Simulation summary

formula; system; functional; remark; initial-state energy, E_IS, with the lone neutral dangling bond and HF in the gas phase as the energy zero [eV]; E_TS relative to neutral DB + HF(g) [eV]
near-interface Ge dangling-bond defect backed by one Ge and two Si at SiO2 on relaxed Si0.75Ge0.25(001); 0.9 Å into the Si0.75Ge0.25 from interface 1, total charge 0, reaction: Ge• + HF → Ge-F + H; LC-ωPBE; "one path at one site in one model; the released atom ends up bonded, not free; not checked against measurements"; -0.02; 1.62